Calculated properties

Ba$_2$MoO$_6$Ti (I4/mmm), N$_\text{O}$ center, 1 in every 18 substituted by HSE06 (remark: doubtful: the cell isn't fully relaxed) → density of states within about 0.4 eV of the Fermi energy 0.244 states/eV per atom
Rh$_6$Si$_4$Y (P-6m2), Pd$_\text{Rh}$ center (4-fold site), 1 in every 18 substituted by r2SCAN → density of states within about 0.4 eV of the Fermi energy 0.345 states/eV per atom